Simulation summary

Compound  Symmetry  Method  Remark  Result
TiTaWPt  F-43m, cubic  r2SCAN meta-GGA  -  electron-phonon coupling strength λ 0.607; conduction-electron mean free path at 300 K 3.123 nm
SrMg2Y  Fm-3m, cubic  DFT (PBEsol)  doubtful: two programs disagree under PBEsol  electron-phonon coupling strength λ 0.464
Hf2Zr2CN  Cmmm  r2SCAN meta-GGA  -  electron-phonon coupling strength λ 0.378; conduction-electron mean free path at 300 K 5.582 nm
Ir2NiCoAl4  Cmmm  r2SCAN meta-GGA  -  electron-phonon coupling strength λ 0.199; conduction-electron mean free path at 300 K 22.29 nm